Calculated properties

MgGeN2 in R3m was studied in DFT-PBEsol (remark: doubtful: the gap is so narrow that the bands may be inverted), where its directionally averaged hole effective mass (harmonic mean) equals 0.292 m_e.
Within DFT (LDA), calcium metatantalate in P3̄1m is found to have a directionally averaged hole effective mass (harmonic mean) of 2.043 m_e, a Hill shear modulus of 57.54 GPa, a polycrystalline Young's modulus (Hill) of 149.4 GPa, a second-order elastic constant C11 of 293.3 GPa and a second-order elastic constant C12 of 151.3 GPa.
Within mTASK, Hf2Pt2TlSb in I-42d is found to have a directionally averaged hole effective mass (harmonic mean) of 0.282 m_e.
Within DFT-r2SCAN, AuSbO₄ in C2/c (remark: doubtful) is found to have a directionally averaged hole effective mass (harmonic mean) of 3.875 m_e.
Within AK13, TaLiO₂ in P6₃/mmc is found to have a directionally averaged hole effective mass (harmonic mean) of 0.759 m_e.
Au₂BaSiSe₂Te₂ in C2 was studied in DFT (LDA) (remark: doubtful: it relaxed to a cell whose proportions differ from the given one's by over 8%), where its directionally averaged hole effective mass (harmonic mean) equals 0.414 m_e.
Within r²SCAN+D3(BJ), K2SiF2Cl4 in C2/m (remark: doubtful) is found to have a directionally averaged hole effective mass (harmonic mean) of 1.472 m_e.
RbZnSb in P63/mmc was studied in DFT-PBEsol, where its directionally averaged hole effective mass (harmonic mean) equals 0.081 m_e, its Hill shear modulus equals 18.91 GPa, its polycrystalline Young's modulus (Hill) equals 46.18 GPa, its second-order elastic constant C11 equals 80.98 GPa and its second-order elastic constant C12 equals 25.00 GPa.
Within DFT-PBEsol, Cd2HgZnTe4 in Pmm2 is found to have a directionally averaged hole effective mass (harmonic mean) of 0.084 m_e, a Hill shear modulus of 15.94 GPa, a polycrystalline Young's modulus (Hill) of 42.60 GPa, a ν_VRH of 0.336 and a polycrystalline longitudinal sound velocity of 3.181 km/s.
Ta₂Pb₄O₉ in P6₃/m was studied in SG4 (remark: doubtful), where its directionally averaged hole effective mass (harmonic mean) equals 1.586 m_e.
AlAcLi₂Te₂SeS in Cm was studied in DFT-r2SCAN, where its directionally averaged hole effective mass (harmonic mean) equals 0.642 m_e, its highest Γ-point phonon frequency of the simulation cell equals 434.3 cm⁻¹ and its enthalpy of mixing ΔH_mix from the Cm end members Li₂AcAlSe₃S and Li₂AcAlTe₃S equals 6.649 meV/atom.
Ba₄As₂ClBr in P2/m was studied in DFT-PBEsol (remark: doubtful), where its directionally averaged hole effective mass (harmonic mean) equals 1.103 m_e.